According to r2SCAN+rVV10, the band of the antisymmetric deformation of CH3 bonded to Si (18 modes per cell) on Si(111), with one CH3 on each top Si atom (1.2 nm² cell) has a harmonic wave number of the lowest-energy mode in the band of 1433 cm-1 and an ω_harm (highest mode of the band) of 1462 cm-1. According to r2SCAN+rVV10, the band of the Si-N stretch of NH2 bonded to Hf and Si (mixed with the motion of the slab's own bonds; 4 modes per cell) at the reacting site after the step N-HfCl3* + NH3 → N-HfCl2(NH2)* + HCl (earlier: HfCl4 binds at N-H and loses Cl as HCl) on β-Si3N4(0001) with 6.0 NH2 and 6.0 NH per nm² (1.5 nm² cell) (remark: such values missed their lab check in r2SCAN+rVV10; the product may have lower forms; less sure, as it couples to atoms that were held) has a harmonic wave number of the lowest-energy mode in the band of 764 cm-1, an ω_harm (highest mode of the band) of 842 cm-1, a harmonic vibrational frequency for an electric field normal to the surface of 829 cm-1 and a harmonic frequency for in-plane polarization of 796 cm-1. According to r2SCAN+rVV10, the band of the Si-O stretch of OH bonded to Si (mixed with the motion of the slab's own bonds; bend of OH bonded to Si; 3 modes per cell) at the reacting site after the step Hf-O-H* + HfCl4 → Hf-O-HfCl3* + HCl (earlier: HfCl4 binds at O-H and loses Cl as HCl, then H2O replaces the grafted group's Cl with OH, releasing HCl (three times)) on Q³ α-cristobalite SiO₂(101) surface (4.9 SiOH nm⁻²) (1.6 nm² surface cell) (remark: such values missed their lab check in r2SCAN+rVV10; the product may have lower forms) has a harmonic wave number of the lowest-energy mode in the band of 952 cm-1, an ω_harm (highest mode of the band) of 997 cm-1, a harmonic vibrational frequency for an electric field normal to the surface of 959 cm-1 and a harmonic frequency for in-plane polarization of 965 cm-1. At the r2SCAN+rVV10 level, the band of the symmetric C-H stretch of CH3 bonded to N (mixed with the C-H stretch of CH2 bonded to C and N; 3 modes per cell) at the reacting site after the step O-H* + Hf(NEtMe)4 → O-Hf(NEtMe)3* + HNEtMe on Ge(100)-(2×1), with one OH and one H on each dimer, and every OH on the same side of the row (1.3 nm² cell) (remark: the product may have lower forms) shows a harmonic wave number of the lowest-energy mode in the band of 2920 cm-1, an ω_harm (highest mode of the band) of 2944 cm-1, a harmonic vibrational frequency for an electric field normal to the surface of 2942 cm-1 and a harmonic frequency for in-plane polarization of 2928 cm-1. According to r2SCAN+rVV10, the band of the Al-F stretch of F bonded to Al (the lower in wavenumber of 2 such; 9 modes per cell) on fluorinated α-Al2O3(1-102), with 8.2 terminal F and 8.2 bridging F per nm² (1.2 nm² surface cell) (remark: such values missed their lab check in r2SCAN+rVV10) has a harmonic wave number of the lowest-energy mode in the band of 886 cm-1 and an ω_harm (highest mode of the band) of 908 cm-1.